Computed values

r2SCAN+rVV10 gives a Cl atom (bonded to In of the surface) of the adsorbed product of the step TiCl4 → TiCl3* + Cl* on bare InAs(110) surface (0.64 nm⁻² coverage) (remark: the product may have lower forms) a bond length Cl-In (to the surface) of 2.38 Å and a height above the adsorbate-free surface's top heavy atom of 1.6 Å.